{"compound": "monoclinic HfO2", "space_group": "P21/c", "system": "interstitial N", "method": "DFT-HSE06", "remark": "a lower state may be missing; the guest may have taken a host atom's site; a further charge may be stable; this method missed its lab check", "lowest stable net charge [e]": -3}
{"compound": "amorphous InGaZnO_x (In/Ga/Zn molar ratio 1/3/6)", "system": "Zn atom (with a share of the trapped electrons; neighbours O at 2.00, 2.07 and 2.21 Å; nearest metal Zn at 2.58 Å; 1.59 Å from the defect) at an O vacancy (charge 0; the missing O was bonded to 1 Ga and 3 Zn; nearest metals Zn at 1.4 Å, Zn at 1.6 Å, Zn at 2.0 Å, Ga at 2.5 Å and Zn at 2.9 Å)", "method": "HSE06 ΔSCF on r2SCAN geometries", "remark": "not checked against measurements; a learned potential made the glass", "Zn 2p XPS binding energy shift vs. the mean over Zn atoms in the defect-free film [eV]": 0.03}
{"compound": "amorphous InGaZnO4 of low density (4.75 g/cm³)", "system": "Zn atom (bonded to 3 O; 2.95 Å from the defect) at interstitial H (charge -1; as a hydroxyl; nearest metals In at 2.7 Å, In at 2.8 Å, In at 2.8 Å, Ga at 2.8 Å and Ga at 2.9 Å)", "method": "LAK on r2SCAN geometries", "remark": "such values missed their lab check; a learned potential made the glass; it may ionize in a larger cell; metals trap two of the electrons, and in HSE06 such forms are almost never as stable as charge +1; includes a lasting rearrangement of the glass", "⁶⁷Zn NMR quadrupolar coupling parameter C_Q [MHz]": 49.4}
{"compound": "rutile stannic oxide", "space_group": "P4₂/mnm", "system": "aluminum–vacancy defect pair (AlSn–VO), charge +2, spin 1/2, about Cs symmetry, nucleus: O with 1 Al at 1.91 Å and 2 Sn at 2.12 to 2.13 Å, 2.63 Å from the atom with the most spin, mean of 2 alike", "method": "DFT-HSE06", "p-projected spin magnetization within the atom's PAW sphere [electrons]": 0.046}
{"compound": "HfSiO4", "space_group": "I41/amd", "system": "Al on Si's site, charge +1, spin 1, about C2 symmetry, nucleus: O with 1 Si at 1.63 Å and 2 Hf at 2.13 to 2.27 Å, 2.77 Å from the atom with the most spin, mean of 2 alike", "method": "r2SCAN on HSE06 geometries", "remark": "a lower, rearranged state exists; in a test radical the isotropic part was over 25% off the all-electron value", "a_iso(¹⁷O) [MHz]": -3.54, "anisotropic part b of the ¹⁷O hyperfine interaction (A∥ = a_iso + 2b) [MHz]": -4.26}
{"compound": "dissociative electron attachment to gas-phase SnCl₂I₂ yielding I⁻ and SnCl₂I", "method": "ωB97M-V//ωB97X-D3(BJ)", "remark": "not checked against measurements", "thermochemical onset at 0 K [eV]": -0.65}
{"compound": "an adlayer of acac on Mo(111)", "system": "1.2 nm² cell, acac: acetylacetonate", "method": "rev-vdW-DF2", "Φ(θ = 0.8 nm⁻²) [eV]": 3.63, "mean Bader charge per adsorbate at 0.8 per nm² [e]": -1.60, "Φ(θ = 1.7 nm⁻²) [eV]": 3.44, "mean Bader charge per adsorbate at 1.7 per nm² [e]": -1.48, "Φ(θ = 2.5 nm⁻²) [eV]": 2.95, "mean Bader charge per adsorbate at 2.5 per nm² [e]": -1.41}
{"compound": "amorphous InGaO_x (In/Ga = 2/1)", "system": "In atom (with a share of the trapped electrons; neighbours O at 2.07, 2.18, 2.27 and 2.62 Å; nearest metal In at 2.78 Å; 2.53 Å from the defect) at interstitial H (charge -1; as a hydroxyl; nearest metals Ga at 2.4 Å, In at 2.5 Å, Ga at 2.6 Å, In at 2.6 Å and In at 2.7 Å)", "method": "DFT-r2SCAN", "remark": "such values missed their lab check, which had only other elements; a learned potential made the glass; metals trap two of the electrons, and in HSE06 such forms are almost never as stable as charge +1", "¹¹⁵In quadrupole coupling C_Q (eQV_zz/h) [MHz]": -414, "asymmetry parameter of the nuclear quadrupole interaction": 0.43}
{"compound": "gas-phase reaction HfCpCl3 + Si(CH3)(OSiH3)3 → Hf(CH3)CpCl2 + SiCl(OSiH3)3", "system": "second reactant: a molecular model of a methyl; surface modeled: a low-k organosilicate", "method": "PW6B95-D3(BJ)//ωB97X-D3(BJ)", "remark": "not checked against measurements; another of the model's groups binds in the highest saddle, which may lie too low", "singlet TS enthalpy relative to isolated reactants (T = 298 K) [kJ/mol]": 137.0}
{"compound": "bare ruthenium(0001)", "system": "reaction [C4H10O3P]H* + Hf(NMe2)4 → [C4H10O3P]Hf(NMe2)3* + HNMe2 (Hf(NMe2)4 = tetrakis(dimethylamido)hafnium) at a full inhibitor layer of butylphosphonic acid (bound by BuPO3H2 → PC4H10O3* + ½ H2; 5.7 per nm²), less one molecule per cell,, A = 1.57 nm², P = 10 Pa", "method": "transition-state theory on r2SCAN+rVV10", "remark": "not checked against measurements; a chelated product may be lower; a product has no bond to the surface, and might desorb; the reference layer relaxed to a lower form; the separated products may be too high; with estimated vibrations", "Arrhenius activation energy for desorption of the gaseous product at 250 °C [eV]": 1.02, "log10(A_des / s⁻¹) for the gaseous product at 250 °C": 18.1, "log10 of the first-order rate constant for desorption of the gaseous product in s⁻¹ at 250 °C": 8.3}
{"compound": "free-standing (100) slab of tetragonal (P42/nmc) Hf₀.₅Zr₀.₅O₂ with 8 cation layers", "system": "1×2 periodicity, adsorbate-free, plane-by-plane Hf/Zr alternation, hkl relative to a 3.6 × 3.6 × 5.2 Å cell", "method": "r2SCAN+rVV10", "remark": "not checked against measurements; the film left that phase as it relaxed, and what it became depends on the search", "layer-averaged cation Bader charge (cation layer 1 from the surface, mean of top and bottom) [e]": 2.61, "layer-averaged cation Bader charge (cation layer 2 from the surface, mean of top and bottom) [e]": 2.64, "layer-averaged cation Bader charge (cation layer 3 from the surface, mean of top and bottom) [e]": 2.65, "layer-averaged cation Bader charge (cation layer 4 from the surface, mean of top and bottom) [e]": 2.66}
{"compound": "α-quartz SiO₂(0001) (9.7 geminal silanols per nm²) with adsorbed W(CO)₆", "system": "0.70 intact molecules per nm²", "method": "HSE06-D3//r2SCAN+rVV10", "remark": "the same calculation in r2SCAN+rVV10 missed its lab check", "adsorption energy (negative if bound) [eV]": -0.57}
{"compound": "sublimation 1/2 Ga2(NEt2)2(tBu)2Cl2(s) → GaC8ClH19N(g)", "system": "P1̄ molecular crystal with 1 formula unit in the primitive unit cell", "method": "rev-vdW-DF2", "remark": "this method missed its lab check on differences between like compounds", "ΔZPE of sublimation [kJ/mol]": -6.6}
{"compound": "bare NiSi(010), in the setting Pnma, whose b is the shortest axis", "system": "Cl atom (bonded to Si, and to Ni of the surface; one of 2 alike) of intact adsorbed SiCl4, coverage 0.89 per nm²", "method": "r2SCAN+rVV10", "remark": "the thin slab distorts; the surface is metastable, as it has a lower form; at best metastable, as a reacted form is lower", "Cl–Si bond length [Å]": 2.38, "chlorine–nickel bond distance to the surface [Å]": 2.34, "height z (z = 0 at the top heavy atom of the adsorbate-free surface) [Å]": 2.1}
{"compound": "β-silicon nitride", "system": "germanium–vacancy defect pair (GeSi–VN), 3-fold Si-coordinated N site, mean distance 1.74 Å, total magnetic moment 0 μB for q = -1 and 1 μB for q = -2, metastable configuration for q = -1", "method": "DFT-r2SCAN", "remark": "this method missed its lab check", "E(1-/2-) - E_VBM [eV]": 3.99, "E_CBM - E(1-/2-) [eV]": 1.00}
{"compound": "a single Ir adatom at an A step (with a square microfacet), with Cu in every second site of its edge, of Ir(111)", "method": "transition-state theory on RPBE with r2SCAN+rVV10's prefactor", "remark": "the same calculation in r2SCAN+rVV10 missed its lab check on barriers; the added element's arrangement is assumed", "ledge-diffusion hop rate per path along the step bottom at 25 °C [s⁻¹]": 6.6e-10, "ledge-diffusion hop rate per path along the step bottom at 100 °C [s⁻¹]": 1.6e-05, "ledge-diffusion hop rate per path along the step bottom at 250 °C [s⁻¹]": 1.5, "ledge-diffusion hop rate per path along the step bottom at 400 °C [s⁻¹]": 900}
{"compound": "vacant O site near the boundary between non-crystalline HfO₂ and non-crystalline In₃GaZn₂O₈", "system": "1.4 Å into the amorphous HfO2 from interface 2, total charge 0, reaction: the O vacancy + H2 → 2 H on its cations", "method": "HISS", "remark": "one path at one site in one model; not checked against measurements", "energy of the reaction-path starting point relative to the neutral site and H₂ at infinite separation [eV]": 0.95, "ΔE_TS vs. neutral site + H₂(g) [eV]": 1.18, "energy of the final state with respect to the neutral site plus free H₂ [eV]": -0.28}
{"compound": "F-43m phase of GaAs with Cd-for-Ga substitution at 6.25% of the Ga positions (doping level 1.4×10²¹ cm⁻³)", "system": "periodically repeated neutral dopants, lattice constants fixed at the undoped r2SCAN values, no SOC", "method": "LAK on r2SCAN geometries", "remark": "the same calculation in HSE06 missed its lab check", "absorption-edge blueshift of the pristine host in the rigid-band approximation (RBA) at equivalent hole doping [eV]": 0.627, "optical hole mass with E_F shifted rigidly in the undoped host bands to give the same hole count [mₑ]": 0.453, "bare plasma energy for the same number of holes in the rigid bands of the undoped host [eV]": 2.05}
{"compound": "hexagonal GaAs (gallium(III) arsenide)", "space_group": "P6₃mc", "system": "1/3[1̄21̄0](101̄0) slip, glide plane in the 2.31 Å interlayer gap", "method": "LDA on r2SCAN geometries", "remark": "not checked against measurements", "unstable stacking-fault energy, relaxed only along the normal [mJ/m²]": 1184}
{"compound": "an O vacancy in a stack of monoclinic HfO2(010) between W(110) electrodes", "system": "4.4 Å from the electrode's outer plane at interface 2, in the monoclinic HfO2, at a site bonded to 3 Hf, 9.4×10¹³ per cm²", "method": "LAK", "remark": "one site in one model; only metastable here; not checked against measurements", "defect formation energy at the electrode Fermi level, referenced to O₂ molecules [eV]": 6.53, "O scavenging energy, site to electrode interstitial (negative if favorable) [eV]": 7.32, "interface segregation energy of O from this site, nearer interface (negative if favourable) [eV]": 2.24}
{"compound": "organosilicate glass (SiCOH) with one methyl group to three Si (modelled as Si30C10O55H30)", "system": "one triplet O2 molecule, at one cell's bottleneck, centred 1.83 Å from the nearest atom of the undisturbed glass, closest contact O to H 2.46 Å, at the transition state", "method": "r2SCAN+rVV10", "remark": "the glass is a bond-switching model; the search can miss sites where the gas takes an electron or reacts", "maximum guest harmonic frequency in the frozen-host approximation [1/cm]": 1640, "2nd highest harmonic frequency from the guest-only partial Hessian [1/cm]": 120, "3rd highest harmonic eigenfrequency of the guest with the glass immobilised [1/cm]": 110, "ω_harm of the guest (4th highest mode, fixed host) [1/cm]": 60, "ω_harm of the guest (5th highest mode, fixed host) [1/cm]": 50}
{"compound": "cubic TaC (tantalum monocarbide)", "space_group": "Fm3̄m", "system": "silver impurity atoms dissolved, rich conditions defined by equilibrium with the elemental solids or by vacancy formation energies falling to zero, other intermetallic or compound phases disregarded", "method": "RPBE on r2SCAN geometries", "remark": "the same calculation in r2SCAN missed its lab check", "equilibrium activation energy Q for diffusion via Ta vacancies in the Ta-rich limit, measured from its lowest-energy site [eV]": 6.89, "equilibrium activation energy Q for diffusion via C vacancies in the Ta-rich limit, measured from its lowest-energy site [eV]": 3.78, "equilibrium activation energy Q for diffusion via Ta vacancies in the C-rich limit, measured from its lowest-energy site [eV]": 6.47, "equilibrium activation energy Q for diffusion via C vacancies in the C-rich limit, measured from its lowest-energy site [eV]": 5.03}
{"compound": "the sublimation ZrF4(s) → ZrF4(g)", "system": "framework structure, space group P42/m, 8 formula units per primitive cell", "method": "rev-vdW-DF2", "remark": "this method missed its lab check on differences between like compounds; probably too high, as the crystal has no thermal expansion or disorder", "molar entropy of sublimation at T = 298 K and p = 1 bar [J/(mol K)]": 216}
{"compound": "gaseous hexacarbonylmolybdenum (Mo(CO)6)", "system": "Mo atom (bonded to 6 C), isolated molecule", "method": "r2SCAN ΔSCF on r2SCAN+rVV10 geometries", "remark": "its lab check passed, but lacked some of these elements; its calibration, in a metal, may not carry over; less sure for a transition metal in a compound", "Mo 3d5/2 core-electron binding energy (CEBE) relative to vacuum after calibration to a single measured line [eV]": 234.85}